DFT results

When NiC4O4·6H2O [#14] is calculated with r2SCAN+U+rVV10, the magnetic moment at the Ni site is 1.73 μ_B. We ran HSE06 on Pd3Bi2 [Ibam] and found that its calculated E_g is 0.00 eV. We ran r2SCAN+U on BaSmFe2O5 [#123] and found that its electron occupation of the 5p subshell per barium atom is 5.9, its centre of gravity of the occupied Ba 5p states with respect to the top of the valence band is -12.78 eV, its electron occupation of the 5d subshell per samarium atom is 1.3, its centre of gravity of the occupied Sm 5d states with respect to the top of the valence band is -4.62 eV, its electron occupation of the 3d subshell per iron atom is 5.9 and its centre of gravity of the occupied Fe 3d states with respect to the top of the valence band is -6.08 eV. We ran r2SCAN on Y3Ir2Cu2Si4 [#71] and found that its volume-normalised absorption cross-section of a small spherical particle in water over 400–700 nm is 18 μm²/μm³ and its volume-normalised absorption cross-section of a small spherical particle in water over 700–1350 nm is 7.4 μm²/μm³.